Computed values

LAK on r2SCAN geometries run on amorphous InGaZnO4 generated with a cooling rate of 270 K/ps, O atom (neighbours Ga at 1.82 Å (which has 4 O), In at 2.12 Å (4 O), In at 2.18 Å (6 O), In at 2.47 Å (5 O); 3.09 Å from the defect) at an O vacancy holding one H (charge 0; as H on metal; the missing O was bonded to 2 In, 1 Ga and 1 Zn; nearest metals In at 2.1 Å, Zn at 2.2 Å, In at 2.3 Å, Ga at 3.2 Å and Ga at 3.4 Å) (remark: not checked against measurements; a learned potential made the glass; it may ionize in a larger cell; this form is never the stable one in HSE06) finished: isotropic ¹⁷O hyperfine constant a_iso = -83.0 MHz, principal ¹⁷O hyperfine coupling constant of smallest magnitude = -74.0 MHz, ¹⁷O HFC tensor principal value of intermediate magnitude = -75.0 MHz, ¹⁷O hyperfine principal value (largest in magnitude) = -100 MHz
HSE06 on r2SCAN geometries run on amorphous In-Ga-O with In:Ga = 1:1, O atom (neighbours Ga at 1.84 Å (which has 2 O), Ga at 1.86 Å (4 O), In at 2.15 Å (6 O); 2.94 Å from the defect) at an O vacancy holding one H (charge 0; as H on metal; the missing O was bonded to 3 In and 1 Ga; nearest metals Ga at 1.7 Å, In at 2.2 Å, In at 2.7 Å, In at 2.8 Å and Ga at 3.5 Å) (remark: not checked against measurements; a learned potential made the glass; this form is never the stable one in HSE06) finished: isotropic ¹⁷O hyperfine constant a_iso = -72.5 MHz, principal ¹⁷O hyperfine coupling constant of smallest magnitude = -62.5 MHz, ¹⁷O HFC tensor principal value of intermediate magnitude = -63.1 MHz, ¹⁷O hyperfine principal value (largest in magnitude) = -92.0 MHz
HSE06 on r2SCAN geometries run on amorphous In-Ga-O with In:Ga = 1:5, O atom (neighbours Ga at 1.87 Å (which has 4 O), Ga at 1.89 Å (4 O), In at 2.17 Å (4 O); 6.4 Å from the defect) at an O vacancy holding one H (charge 0; as H on metal; the missing O was bonded to 1 In and 2 Ga; nearest metals Ga at 1.9 Å, In at 2.2 Å, Ga at 2.3 Å, Ga at 3.1 Å and Ga at 3.5 Å) (remark: not checked against measurements; a learned potential made the glass; this form is never the stable one in HSE06) finished: isotropic ¹⁷O hyperfine constant a_iso = -68.5 MHz, principal ¹⁷O hyperfine coupling constant of smallest magnitude = -59.2 MHz, ¹⁷O HFC tensor principal value of intermediate magnitude = -59.2 MHz, ¹⁷O hyperfine principal value (largest in magnitude) = -87.1 MHz
r²SCAN run on amorphous mixed oxide of indium, gallium and zinc in the atomic proportions 2:3:1, O atom (neighbours Ga at 1.86 Å (which has 4 O), Ga at 1.91 Å (3 O), In at 2.13 Å (5 O); 2.89 Å from the defect) at an O vacancy holding one H (charge 0; as H on metal; the missing O was bonded to 1 In, 2 Ga and 1 Zn; nearest metals Ga at 1.8 Å, Ga at 2.2 Å, In at 2.4 Å, Zn at 2.9 Å and Ga at 3.6 Å) (remark: not checked against measurements; a learned potential made the glass; it may ionize in a larger cell; this form is never the stable one in HSE06) finished: isotropic ¹⁷O hyperfine constant a_iso = -67.0 MHz, principal ¹⁷O hyperfine coupling constant of smallest magnitude = -56.0 MHz, ¹⁷O HFC tensor principal value of intermediate magnitude = -56.0 MHz, ¹⁷O hyperfine principal value (largest in magnitude) = -89.0 MHz
HSE06 on r2SCAN geometries run on amorphous Ga-Zn-O with Ga:Zn = 1:2, O atom (neighbours Ga at 1.83 Å (which has 3 O), Ga at 1.88 Å (5 O), Zn at 2.01 Å (4 O); 2.88 Å from the defect) at an O vacancy holding one H (charge 0; as H on metal; the missing O was bonded to 3 Ga; nearest metals Ga at 1.7 Å, Ga at 1.9 Å, Ga at 2.3 Å, Zn at 3.4 Å and Zn at 3.7 Å) (remark: not checked against measurements; a learned potential made the glass; it may ionize in a larger cell; this form is never the stable one in HSE06) finished: isotropic ¹⁷O hyperfine constant a_iso = -96.0 MHz, principal ¹⁷O hyperfine coupling constant of smallest magnitude = -88.0 MHz, ¹⁷O HFC tensor principal value of intermediate magnitude = -88.0 MHz, ¹⁷O hyperfine principal value (largest in magnitude) = -111 MHz
HSE06 on r2SCAN geometries run on amorphous In-Ga-O with In:Ga = 3:1, O atom (neighbours Ga at 1.78 Å (which has 3 O), In at 2.07 Å (6 O), In at 2.22 Å (6 O); H at 2.26 Å; 1.92 Å from the defect) at an O vacancy with one H 3.9 Å away (charge 0; as H on metal; the missing O was bonded to 1 In and 2 Ga; the metals nearest to the vacant site are Ga at 1.4 Å, In at 2.2 Å, In at 2.5 Å, In at 2.6 Å and In at 3.6 Å) (remark: not checked against measurements; a learned potential made the glass; this form is never the stable one in HSE06) finished: isotropic ¹⁷O hyperfine constant a_iso = -28.5 MHz, principal ¹⁷O hyperfine coupling constant of smallest magnitude = -9.4 MHz, ¹⁷O HFC tensor principal value of intermediate magnitude = -10.8 MHz, ¹⁷O hyperfine principal value (largest in magnitude) = -65.4 MHz
LAK on r2SCAN geometries run on amorphous Ga-Zn oxide (Ga:Zn = 5:1), O atom (neighbours Ga at 1.79 Å (which has 3 O), Ga at 2.02 Å (5 O), Ga at 2.16 Å (5 O); 3.0 Å from the defect) at an O vacancy (charge +1; the missing O was bonded to 3 Ga; nearest metals Ga at 1.5 Å, Ga at 1.7 Å, Ga at 3.0 Å, Ga at 3.2 Å and Ga at 3.6 Å) (remark: not checked against measurements; a learned potential made the glass; this form is never the stable one in HSE06) finished: isotropic ¹⁷O hyperfine constant a_iso = -30.5 MHz, principal ¹⁷O hyperfine coupling constant of smallest magnitude = -14.9 MHz, ¹⁷O HFC tensor principal value of intermediate magnitude = -16.4 MHz, ¹⁷O hyperfine principal value (largest in magnitude) = -60.3 MHz
HSE06 on r2SCAN geometries run on amorphous In-Ga-O with In:Ga = 2:1, O atom (neighbours In at 2.14 Å (which has 3 O), In at 2.18 Å (5 O), In at 2.19 Å (6 O), In at 2.39 Å (6 O); 2.81 Å from the defect) at an O vacancy holding one H (charge 0; as H on metal; the missing O was bonded to 2 In and 2 Ga; nearest metals Ga at 1.9 Å, Ga at 2.1 Å, In at 2.2 Å, In at 2.6 Å and Ga at 3.4 Å) (remark: not checked against measurements; a learned potential made the glass; the structure isn't a minimum in HSE06; it may ionize in a larger cell; this form is never the stable one in HSE06) finished: isotropic ¹⁷O hyperfine constant a_iso = -98.0 MHz, principal ¹⁷O hyperfine coupling constant of smallest magnitude = -82.0 MHz, ¹⁷O HFC tensor principal value of intermediate magnitude = -82.0 MHz, ¹⁷O hyperfine principal value (largest in magnitude) = -129 MHz
HSE06 on r2SCAN geometries run on amorphous Ga2O3, O atom (neighbours Ga at 1.81 Å (which has 4 O), Ga at 1.87 Å (5 O), Ga at 2.01 Å (5 O); 2.74 Å from the defect) at an O vacancy with one H 2.1 Å away (charge 0; as H on metal; the missing O was bonded to 2 Ga; the metals nearest to the vacant site are Ga at 1.2 Å, Ga at 2.2 Å, Ga at 3.2 Å, Ga at 3.5 Å and Ga at 3.5 Å) (remark: not checked against measurements; a learned potential made the glass; this form is never the stable one in HSE06) finished: isotropic ¹⁷O hyperfine constant a_iso = -30.2 MHz, principal ¹⁷O hyperfine coupling constant of smallest magnitude = -24.5 MHz, ¹⁷O HFC tensor principal value of intermediate magnitude = -25.0 MHz, ¹⁷O hyperfine principal value (largest in magnitude) = -41.1 MHz